Computed values

crystal, symmetry, system, experiment, theory, remark, result
BaSrScRuO6, F-43m, -, -, SevenNet-0 (machine-learned potential), not the ground state, volume per atom 13.6 A^3/atom
La6InSn2, P-62m, -, -, r2SCAN+SOC, -, N(E) within ~0.2 eV of EF 1.202 states/eV per atom
ScBN2, "C2/m, No. 12", +2% uniaxial strain along [100], -, PET-OMat-S (machine-learned potential), -, volume per atom 9.4 A^3/atom
Mg2HgSe2Te, "Cm, No. 8", -, -, CAM-B3LYP, -, calculated minimum direct energy gap 4.545 eV
TiRh4Zn2Ge, "I4mm, No. 107", -, -, r²SCAN, -, volume per atom 13.6 A^3/atom
CuGaN2Se6, "P-31c, No. 163", -, -, HSE06+D3(BJ), -, calculated band gap 0.00 eV
Sc2SiSe, "R-3m, No. 166", -, -, GGA-PBEsol, -, heat of formation -1.22 eV atom⁻¹
TaFeP, "Pnma, No. 62", -, -, r²SCAN, -, N(E) within ~0.4 eV of EF 0.363 states/eV per atom
TiNi2Si6, "Immm, No. 71", +1% biaxial strain in the (010) plane, -, GGA-PBEsol, -, volume per atom 14.1 A^3/atom
MnFe3, "R-3m, No. 166", +2.4% uniaxial strain along [0001], -, GGA-PBEsol, -, volume per atom 10.8 A^3/atom
LaEuMn2O6, P4/mmm, -, -, GGA-PBEsol, -, spin polarisation of the electronic states near the Fermi level 81.07 %; highest spin moment of any atom 6.421 Bohr magnetons
Pt2Ti3Al5, "P4/mmm, No. 123", -, -, MACE-MPA-0 (machine-learned potential), -, modulus of rigidity (Hill average) 65.92 GPa; VRH Young's modulus 172.3 GPa; C11 236.2 GPa; C12 80.08 GPa; C13 127.4 GPa; C33 196.3 GPa
MoSi2-type Cr2Al, -, +0.5% uniaxial strain along [001], -, r²SCAN, -, volume per atom 12.4 A^3/atom
Hf2ZrO, Cc, -, -, optB86b-vdW, doubtful: it includes the strain energy of another functional's geometry, heat of formation -1.50 eV atom⁻¹
ZnTi2O4, "Cmcm, No. 63", -, -, PBEsol+DMFT, -, maximum long-time d-shell magnetic moment in the paramagnetic phase 0.186 Bohr magnetons; largest equal-time local magnetic moment of any d shell 1.341 Bohr magnetons; quasiparticle mass enhancement factor m*/mb 1.415
LiLaTe2, "R-3m, No. 166", -, -, WC, -, conduction-band effective mass 0.38 m0
ScNi2Cd, "Fm-3m, No. 225", on the lattice of ScPd2Cd, -, SevenNet-l3i5 (machine-learned potential), -, modulus of rigidity (Hill average) 15.82 GPa; VRH Young's modulus 42.97 GPa; C11 63.43 GPa; C12 44.18 GPa; C44 22.06 GPa; Hill-averaged Poisson ratio 0.358
NiB2SiO6, "R-3, No. 148", -, -, RPA@r2SCAN, -, heat of formation -2.41 eV atom⁻¹
Ti2NiZn5, I4/mmm, -1% biaxial strain in the (110) plane, -, r2SCAN+rVV10, -, N(E) within ~0.2 eV of EF 0.653 states/eV per atom; total energy per atom referenced to zero strain 1.049 meV/atom; mean biaxial stress (tension positive) -1.206 GPa
Ag7AuCd2Sb, Cm, -, -, HSE, -, N(E) within ~0.4 eV of EF 0.231 states/eV per atom
V4Mn3, "R-3m, No. 166", -, -, r²SCAN, -, volume per atom 11.9 A^3/atom
Ni3Li, I4/mmm, -, -, SevenNet-l3i5 (machine-learned potential), -, heat of formation 0.00 eV atom⁻¹
LuCrRh6, "P4/mmm, No. 123", -, -, r²SCAN, -, bulk elastic modulus 226 GPa
LaCuCdAs2, P3m1, -, -, LDA (VWN), doubtful: the gap is so narrow that the bands may be crossed or inverted, calculated minimum direct energy gap 0.550 eV
Hf2SnS4Se2, "P3m1, No. 156", -, -, TASK, -, energy at which optical absorption first reaches 10 per micrometre 2.698 eV; R(589 nm) 24.59 %; index of refraction at 589 nm 2.968; k at 589 nm 0.011; index of refraction at 193 nm 2.465; k at 193 nm 1.741
LaRhSiP, P4/nmm, -, -, PET-OMat-S (machine-learned potential), -, lowest optical phonon frequency at Γ (imaginary shown as negative) 67.84 1/cm
TiCuAgF8, "P3m1, No. 156", -, -, BEEF-vdW, -, N(E) within ~0.4 eV of EF 0.536 states/eV per atom; spin polarisation of the electronic states near the Fermi level -31.01 %; highest spin moment of any atom 0.386 Bohr magnetons
AlAsO4, "C2221, No. 20", -, "AlAsO4 (trigonal, P3121): refractive index = 1.596 (at 589.6 nm)", HSE06+BSE, -, Eb^exc of the direct-exciton ground state 1.788 eV; refractive index at 589 nm including excitonic effects 1.616
Pb4H6Cl10Si4, "P-1, No. 2", -, -, r2SCAN+D3(BJ), -, volume per atom 25.6 A^3/atom
C4H8I4Sn, "P-421c, No. 114", +1.5% biaxial strain in the (110) plane, -, DD-r2SCANH, -, calculated band gap 5.65 eV
TaNb10, "C2/m, No. 12", "+1.5% biaxial strain in the (001) plane, other dimensions held", -, GGA-PBEsol, -, N(E) within ~0.4 eV of EF 1.426 states/eV per atom; total energy per atom referenced to zero strain 8.509 meV/atom; mean biaxial stress (tension positive) 5.689 GPa
InSnCrH6, "P-6m2, No. 187", -, -, rVV10, -, lowest optical phonon frequency at Γ (imaginary shown as negative) -157.6 1/cm